First-principles data

| Compound | Case | Method | Remark | Impurity segregation energy from substitutional solution in bulk ruthenium, energetically most favourable site (negative if bound) [eV] |
|---|---|---|---|---|
| Mg in hcp Ru at the symmetric tilt grain boundary with boundary plane (10$\bar{1}$1) and rotation axis [1$\bar{2}$10] | solute coverage of one atom per 0.66 nm² | PBEsol | the same calculation in r2SCAN missed its lab check | -0.32 |